DFT results

According to DFT-r2SCAN, Au_i in rutile MgF2 has a net atomic charge of Au from Bader analysis, defect charge state +1 of 0.60 e and a net atomic charge of Au from Bader analysis, defect charge state -1 of -0.76 e.